Within HSE, Al3P2As in No. 115 is found to have a calculated largest gap near EF of 2.113 eV and a calculated HOMO-LUMO energy gap ΔEHL of 2.113 eV.
Within GGA-PBEsol, VCr3Ru4 in No. 229 is found to have a net magnetic moment μ of 0.77 Bohr magnetons per atom.
ZrPtSi in P-62m was studied in GGA-PBEsol, where its second-order elastic constant C44 equals 107.7 GPa, its Poisson's ratio (Hill) equals 0.298, its vL (polycrystal) equals 5.438 km/s, its polycrystalline transverse sound velocity equals 2.916 km/s and its Debye temperature derived from elastic moduli equals 383.8 K.
the HgGeSe(110) surface in No. 31 (slab thickness = 9.9 Å) was studied in HSE12, where its IP equals 4.95 eV.